DFT results

According to rev-vdW-DF2, an ordered monolayer of the alcohol C18H38O (R-OH → RO* + H*, R = octadecyl, H* on a surface anion) on bare wurtzite ZnO(10-10) (4.47 molecules per nm², 3 per cell) (remark: this kind of calculation missed its lab check; such tilts were far too large; protons moved, so the layer isn't quite the equation's product) has a mean tilt of the tails from the surface normal of 40.7 degrees.
At the rev-vdW-DF2 level, an ordered monolayer of the carboxylic acid C13H23F3O2 (R-COOH → RCOO* + ½ H2, R = 12,12,12-trifluorododecyl) on unmodified aluminum (111) (coverage 4.15 molecules nm⁻², 2 per surface cell) (remark: this kind of calculation missed its lab check; such tilts were far too large) shows a mean tilt of the tails from the surface normal of 41.5 degrees.
According to rev-vdW-DF2, an ordered monolayer of the sulfonic acid C6H6O3S (R-SO3H → RSO3* + H*, R = phenyl, H* on a surface anion) on bare MgO(100) (4.55 molecules per nm², 2 per cell) (remark: this kind of calculation missed its lab check; such tilts were far too large) has a mean tilt of the tails from the surface normal of 18 degrees.
According to rev-vdW-DF2, an ordered monolayer of the amine C6H7N (R-NH2 → RNH2*, R = phenyl) on unmodified ruthenium (10-10) (coverage 4.36 molecules nm⁻², 2 per surface cell) (remark: this kind of calculation missed its lab check; such tilts were far too large) has a mean tilt of the tails from the surface normal of 29 degrees.
According to rev-vdW-DF2, an ordered monolayer of the phosphonic acid C12H24F3O3P (R-PO(OH)2 → RPO3H* + H*, R = 12,12,12-trifluorododecyl, H* on a surface anion) on clean (10-10) facet of AlN (coverage 4.32 molecules nm⁻², 2 per surface cell) (remark: this kind of calculation missed its lab check; such tilts were far too large; protons moved, so the layer isn't quite the equation's product; the molecules pull a cation off the surface, and may etch it) has a mean tilt of the tails from the surface normal of 39.5 degrees.
At the rev-vdW-DF2 level, an ordered monolayer of the sulfonic acid C8H18O3S (R-SO3H → RSO3* + H*, R = octyl, H* on a surface anion) on uncoated rutile-phase TiO2(110) (coverage 3.49 molecules nm⁻², 2 per surface cell) (remark: this kind of calculation missed its lab check; sensitive to the slab's thickness; such tilts were far too large) shows a mean tilt of the tails from the surface normal of 50 degrees.
According to rev-vdW-DF2, an ordered monolayer of the carboxylic acid C13H26O2 (R-COOH → RCOO* + H*, R = dodecyl, H* on a surface anion) on uncoated rutile-phase SnO2(110) (coverage 3.11 molecules nm⁻², 2 per surface cell) (remark: this kind of calculation missed its lab check; sensitive to the slab's thickness; such tilts were far too large) has a mean tilt of the tails from the surface normal of 58 degrees.
According to rev-vdW-DF2, an ordered monolayer of the sulfonic acid C8H18O3S (R-SO3H → RSO3* + ½ H2, R = octyl) on bare Ag(111) (3.97 molecules per nm², 2 per cell) (remark: this kind of calculation missed its lab check; such tilts were far too large) has a mean tilt of the tails from the surface normal of 45 degrees.
According to rev-vdW-DF2, an ordered monolayer of the carboxylic acid C11H5F17O2 (R-COOH → RCOO* + H*, R = 1H,1H,2H,2H-perfluorodecyl, H* on a surface anion) on bare rutile GeO2(110) (2.24 molecules per nm², 2 per cell) (remark: this kind of calculation missed its lab check; sensitive to the slab's thickness; such tilts were far too large) has a mean tilt of the tails from the surface normal of 54.5 degrees.
According to rev-vdW-DF2, an ordered monolayer of the amine C4H11N (R-NH2 → RNH2*, R = butyl) on unmodified niobium (110) (coverage 5.21 molecules nm⁻², 2 per surface cell) (remark: this kind of calculation missed its lab check; such tilts were far too large) has a mean tilt of the tails from the surface normal of 12 degrees.
At the rev-vdW-DF2 level, an ordered monolayer of the sulfonic acid C4H10O3S (R-SO3H → RSO3* + ½ H2, R = butyl) on bare TiN(100) (3.2 molecules per nm², 2 per cell) (remark: this kind of calculation missed its lab check; such tilts were far too large) shows a mean tilt of the tails from the surface normal of 53.5 degrees.
At the rev-vdW-DF2 level, an ordered monolayer of the amine C10H6F17N (R-NH2 → RNH2*, R = 1H,1H,2H,2H-perfluorodecyl) on bare tetragonal SrTiO3(001), SrO-ended (coverage 2.2 molecules nm⁻², 2 per surface cell) (remark: this kind of calculation missed its lab check; such tilts were far too large) shows a mean tilt of the tails from the surface normal of 55 degrees.
At the rev-vdW-DF2 level, an ordered monolayer of the sulfonic acid C6H6O3S (R-SO3H → RSO3* + H*, R = phenyl, H* on a surface anion) on clean hexagonal La2O3(0001) slab (coverage 2.99 molecules nm⁻², 2 per surface cell) (remark: this kind of calculation missed its lab check; such tilts were far too large; includes a rearrangement of the surface) shows a mean tilt of the tails from the surface normal of 2 degrees.
According to rev-vdW-DF2, an ordered monolayer of the carboxylic acid C5H10O2 (R-COOH → RCOO* + ½ H2, R = butyl) on bare Ta(110) (5.21 molecules per nm², 2 per cell) (remark: this kind of calculation missed its lab check; such tilts were far too large; a carboxylate has bent over, and binds through its carbon too) has a mean tilt of the tails from the surface normal of 13 degrees.
At the rev-vdW-DF2 level, an ordered monolayer of the aminosilane C10H16F9NSi (O-H* + R-SiMe2(NMe2) → O-SiMe2R* + HNMe2, R = 1H,1H,2H,2H-perfluorohexyl) on hydroxylated α-quartz SiO2(0001) (9.7 geminal silanols/nm²) (coverage 3.25 molecules nm⁻², 2 per surface cell) (remark: this kind of calculation missed its lab check; such tilts were far too large) shows a mean tilt of the tails from the surface normal of 11 degrees.
At the rev-vdW-DF2 level, an ordered monolayer of the carboxylic acid C8H8O2 (R-COOH → RCOO* + ½ H2, R = benzyl) on bare NiAl(110) (4.33 molecules per nm², 2 per cell) (remark: this kind of calculation missed its lab check; such tilts were far too large) shows a mean tilt of the tails from the surface normal of 47 degrees.
According to rev-vdW-DF2, an ordered monolayer of the alcohol C18H38O (R-OH → RO* + H*, R = octadecyl, H* on a surface anion) on bare monoclinic ZrO2(001) (2.48 molecules per nm², 2 per cell) (remark: this kind of calculation missed its lab check; such tilts were far too large) has a mean tilt of the tails from the surface normal of 64.5 degrees.
According to rev-vdW-DF2, an ordered monolayer of the thiol C8H18S (R-SH → RS* + ½ H2, R = octyl) on bare CoSi2(111), ending in a Si-Co-Si trilayer (coverage 5.47 molecules nm⁻², 2 per surface cell) (remark: this kind of calculation missed its lab check; such tilts were far too large) has a mean tilt of the tails from the surface normal of 3 degrees.
According to rev-vdW-DF2, an ordered monolayer of the thiol C8H18S (R-SH → RS* + H*, R = octyl, H* on a surface anion) on bare β-Ga2O3(010) (2.91 molecules per nm², 2 per cell) (remark: this kind of calculation missed its lab check; such tilts were far too large) has a mean tilt of the tails from the surface normal of 58 degrees.
According to rev-vdW-DF2, an ordered monolayer of the carboxylic acid C7HF5O2 (R-COOH → RCOO* + ½ H2, R = pentafluorophenyl) on bare Ir(111) (3.14 molecules per nm², 2 per cell) (remark: this kind of calculation missed its lab check; such tilts were far too large) has a mean tilt of the tails from the surface normal of 0.0 degrees.
At the rev-vdW-DF2 level, an ordered monolayer of the thiol C18H38S (R-SH → RS* + ½ H2, R = octadecyl) on unmodified tungsten (110) (coverage 4.04 molecules nm⁻², 2 per surface cell) (remark: this kind of calculation missed its lab check; such tilts were far too large) shows a mean tilt of the tails from the surface normal of 44.5 degrees.
At the rev-vdW-DF2 level, an ordered monolayer of the alcohol C8H18O (R-OH → RO* + ½ H2, R = octyl) on unmodified copper (100) (coverage 5.26 molecules nm⁻², 2 per surface cell) (remark: this kind of calculation missed its lab check; such tilts were far too large) shows a mean tilt of the tails from the surface normal of 33 degrees.
At the rev-vdW-DF2 level, an ordered monolayer of the phosphonic acid C12H27O3P (R-PO(OH)2 → RPO3H* + ½ H2, R = dodecyl) on unmodified palladium (111) (coverage 4.36 molecules nm⁻², 2 per surface cell) (remark: this kind of calculation missed its lab check; r2SCAN+rVV10's magnetism here may be an artefact; such tilts were far too large; without spin, though the layer may be magnetic) shows a mean tilt of the tails from the surface normal of 42 degrees.
At the rev-vdW-DF2 level, an ordered monolayer of the aminosilane C12H29NSi (O-H* + R-SiMe2(NMe2) → O-SiMe2R* + HNMe2, R = octyl) on Si(111), with one OH on each top Si atom (coverage 3.13 molecules nm⁻², 2 per surface cell) (remark: this kind of calculation missed its lab check; such tilts were far too large; includes a rearrangement of the surface) shows a mean tilt of the tails from the surface normal of 39 degrees.
At the rev-vdW-DF2 level, an ordered monolayer of the amine C6H7N (R-NH2 → RNH2*, R = phenyl) on unmodified titanium (0001) (coverage 3.85 molecules nm⁻², 2 per surface cell) (remark: this kind of calculation missed its lab check; r2SCAN+rVV10's magnetism here may be an artefact; such tilts were far too large; not every molecule is bonded to the surface; a ring has leant over, and binds through its carbons; without spin, though the layer may be magnetic) shows a mean tilt of the tails from the surface normal of 81.5 degrees.
According to rev-vdW-DF2, an ordered monolayer of the carboxylic acid C7H6O2 (R-COOH → RCOO* + H*, R = phenyl, H* on a surface anion) on clean (10-10) facet of GaN (coverage 2.43 molecules nm⁻², 2 per surface cell) (remark: this kind of calculation missed its lab check; such tilts were far too large) has a mean tilt of the tails from the surface normal of 49 degrees.
According to rev-vdW-DF2, an ordered monolayer of the phosphonic acid C7H9O3P (R-PO(OH)2 → RPO3H* + ½ H2, R = benzyl) on unmodified molybdenum (110) (coverage 4.09 molecules nm⁻², 2 per surface cell) (remark: this kind of calculation missed its lab check; such tilts were far too large) has a mean tilt of the tails from the surface normal of 46 degrees.
According to rev-vdW-DF2, an ordered monolayer of the alcohol C12H26O (R-OH → RO* + ½ H2, R = dodecyl) on bare Co(0001) (5.44 molecules per nm², 2 per cell) (remark: this kind of calculation missed its lab check; such tilts were far too large) has a mean tilt of the tails from the surface normal of 23 degrees.